Simulation summary

Si: silicon with 1 P and 2 Sb added, and 4 Si removed, in charge state +2, structure cde054 was studied in DFT (r2SCAN), where its energy change from the start equals -0.46 eV.